Computed values

grain-boundary Cu in bcc Mo, S3 (112)[1-10] symmetric tilt boundary, one solute per 0.73 nm² of boundary area
functional: r2SCAN
remark: this method missed its lab check
lowest segregation energy, referenced to a substitutional site in bulk Mo (negative values favour segregation): -0.32 eV